Cu2HgGeS2Te2 in Fmm2, (110) surface, 14.5 Å film
functional: GGA-PBEsol
remark: doubtful: the cells may differ in a second way, such as a distortion that only some of them made, so their differences needn't come from the stated change
surface energy γ: 0.4 J/m^2

ordered Mg0.25Hg0.75S in P-43m
functional: GGA-PBEsol
direction-averaged hole mass mh (harmonic mean): 0.155 mₑ

Sc2AgGa in P4/mmm, neutral Ga vacancy, 32-atom cell
functional: GGA-PBEsol
mean density of states in a window of roughly ±0.4 eV centred on EF: 0.844 states/eV per atom

Na6OTe2 in P-3m1
functional: MACE-MPA-0 (machine-learned potential)
Voigt–Reuss–Hill shear modulus: 16.73 GPa
E_VRH: 41.45 GPa
stiffness matrix element C11: 49.31 GPa
stiffness matrix element C12: 13.07 GPa
stiffness matrix element C13: 17.47 GPa
stiffness matrix element C33: 43.01 GPa